We ran Stillinger-Weber (force field) on HgZn3STe3 (P3m1) (remark: without LO-TO splitting) and found that its top optical phonon is 398 cm⁻¹.